Formula  Functional  Calculated lowest direct bandgap [eV]  observed
cubic potassium antimonide  HSE06  1.36  band gap 1.4 eV (cubic, p-type photocathode)